Sc₂Zn₂Sn intermetallic [P4/mbm, No. 127] by GGA-PBEsol -> elastic constant C44 66.18 GPa, Poisson's ratio (Hill) 0.233, polycrystalline longitudinal sound velocity 5.162 km/s, shear sound speed (polycrystalline) 3.047 km/s, θ_D from the mean sound velocity 376.8 K
CoPd₄Ni₃ intermetallic [P3m1, No. 156] by EAM (force field) -> elastic constant C44 45.09 GPa, Poisson's ratio (Hill) 0.352, polycrystalline longitudinal sound velocity 4.721 km/s, shear sound speed (polycrystalline) 2.258 km/s, θ_D from the mean sound velocity 320.2 K
NbFe₄Pt₅ intermetallic [P4/mmm, No. 123] by MACE-MPA-0 (machine-learned potential) -> elastic constant C44 116.8 GPa, Poisson's ratio (Hill) 0.320, polycrystalline longitudinal sound velocity 4.753 km/s, shear sound speed (polycrystalline) 2.446 km/s, θ_D from the mean sound velocity 334.7 K
molybdenum ruthenium iridium oxide (MoRuIrO₆) [P3m1, No. 156] by SevenNet-l3i5 (machine-learned potential) -> elastic constant C44 116.5 GPa, Poisson's ratio (Hill) 0.379, polycrystalline longitudinal sound velocity 6.728 km/s, shear sound speed (polycrystalline) 2.973 km/s, θ_D from the mean sound velocity 464.2 K
Fr4OCl2 [I4/mmm] by PET-MAD-S 1.6 (machine-learned potential) -> elastic constant C44 5.85 GPa, Poisson's ratio (Hill) 0.338, polycrystalline longitudinal sound velocity 2.280 km/s, shear sound speed (polycrystalline) 1.127 km/s, θ_D from the mean sound velocity 108.4 K
Ga₂TeSe₄ [I4/m, No. 87] by PET-OMAD-S (machine-learned potential) -> elastic constant C44 22.71 GPa, frequency of the highest optical mode at Γ in the computed cell 275.0 cm^-1, Poisson's ratio (Hill) 0.136, polycrystalline longitudinal sound velocity 3.148 km/s, shear sound speed (polycrystalline) 2.043 km/s, θ_D from the mean sound velocity 227.7 K
ordered LiMg₀.₅Zn₀.₅N [R3m, No. 160] by PET-OMat-S (machine-learned potential) -> elastic constant C44 97.26 GPa, Poisson's ratio (Hill) 0.199, polycrystalline longitudinal sound velocity 7.698 km/s, shear sound speed (polycrystalline) 4.718 km/s, θ_D from the mean sound velocity 715.0 K
barium strontium lutetium oxide (BaSr₂Lu₄O₉) [R32, No. 155] by SevenNet-l3i5 (machine-learned potential) -> elastic constant C44 42.08 GPa, frequency of the highest optical mode at Γ in the computed cell 670.1 cm^-1, mixing energy relative to Ba₃Lu₄O₉ and Sr₃Lu₄O₉ in the R32 structure -3.845 meV atom⁻¹, Poisson's ratio (Hill) 0.285, polycrystalline longitudinal sound velocity 4.986 km/s, shear sound speed (polycrystalline) 2.733 km/s